Formula  Symmetry  Functional  Result
trigonal Cu2Sn  P-3m1  r2SCAN  average DOS within approximately ±0.2 eV of the Fermi level 0.289 states/eV per atom
monoclinic MgH4O2Br2  C2/m  PBEsol  static k value 5.3